Computed values

* (101) surface of α-cristobalite SiO2 with 4.9 Q³ silanols/nm², band of the Si-O stretch of OH bonded to Si (mixed with the bend of OH bonded to Si; motion of the slab's own bonds; one mode per cell) at the reacting site after the step O-MoOCl3* + H2S → O-MoOCl2(SH)* + HCl (earlier: MoOCl4 binds at O-H and loses Cl as HCl), supercell cross-section 1.6 nm²: r²SCAN+rVV10 (remark: not checked against measurements; the product may have lower forms) I_IR per cell (E ⊥ surface) 7.7 km/mol
* (0001)-oriented β-Si3N4 with 6.0 NH2 and 6.0 NH surface species per nm², band of the Si-N stretch of NH2 bonded to Hf and Si (one mode per cell) at the reacting site after the step N-Hf(NH2)(NEtMe)2* + NH3 → N-Hf(NH2)2(NEtMe)* + HNEtMe (earlier: Hf(NEtMe)4 binds at N-H and loses NEtMe as HNEtMe, then NH3 replaces the grafted group's NEtMe with NH2, releasing HNEtMe), supercell cross-section 1.5 nm²: r²SCAN+rVV10 (remark: not checked against measurements; the product may have lower forms) I_IR per cell (E ⊥ surface) 38 km/mol
* bare Si(001) slab with the (2×1) reconstruction, band of the wag of GeH2 bonded to Ge (mixed with the wag of H bonded to Ge and Si; the higher in wavenumber of 2 such; one mode per cell) at the reacting site after the step Ge2H6(g) → Ge2H5* + H* (at the two atoms of one dimer (bare Si and bare Ge)), supercell cross-section 2.4 nm²: PBEsol (remark: not checked against measurements; the product may have lower forms; rough, from few k-points) in-plane infrared intensity I_x + I_y per cell 200 km/mol
* amorphous InGaZnO4 surface model (OH coverage = 6.9 nm⁻²), band of the O-H stretch of hydrogen-bonded OH bonded to Ga and In (one mode per cell) at the reacting site after the step O-H* + AlMe3 → O-AlMe2* + CH4, supercell cross-section 1.2 nm²: r²SCAN+rVV10 (remark: not checked against measurements; one small patch, and a learned potential made the glass; the product may have lower forms) I_IR per cell (E ⊥ surface) 9.8 km/mol
* hydroxyl-covered (0001) face of alpha-Al2O3 with 15.3 bridged OH groups/nm², band of the O-H stretch of OH bonded to two Al (the lower in wavenumber of 2 such; one mode per cell) at the reacting site before the step O-H* + Ru(EtCp)2 → O-Ru(EtCp)* + EtCpH, supercell cross-section 1.4 nm²: PBEsol (remark: not checked against measurements; rough, from few k-points) in-plane infrared intensity I_x + I_y per cell 27 km/mol
* hydroxylated m-HfO2(-111) with 2.3 terminal and 2.3 bridging OH groups per nm², band of the Si-O stretch of O bonded to Hf and Si (one mode per cell) at the reacting site after the step O-H* + SiCl4 → O-SiCl3* + HCl, supercell cross-section 1.3 nm²: PBEsol (remark: not checked against measurements; the product may have lower forms; rough, from few k-points) in-plane infrared intensity I_x + I_y per cell 270 km/mol